According to HSE06, YWB4 (space group #55) has a magnetic moment of 0.0 μB per atom.
According to r2SCAN+rVV10, AgCuInGaTe4 (space group #82) has a magnetic moment of 0.0 μB per atom.